{"formula": "TiSiC2", "sg": "R3m", "case": "(11-20) surface, 8.0 Å film", "xc": "DFT-PBE", "ionization energy [eV]": 4.23}